Crystal, System, Functional, Remark, Defect-induced initial-state N 1s core-level shift for one atom 3.3 Å from the defect center [eV], Defect-induced initial-state Si 2p core-level shift for one atom 3.5 Å from the defect center [eV], Defect-induced initial-state N 1s core-level shift for one atom 3.5 Å from the defect center [eV]
SiO2/Si3N4, "N vacancy (charge +1; 6.2 Å into the amorphous Si3N4 from the interface; nearest its centre are Si at 1.6 Å, Si at 1.7 Å and N at 2.4 Å) in a stack", PBEsol on HSE06 geometries, atoms' shifts narrowly missed their lab check; one small model of the interface, 0.47, 0.43, 0.31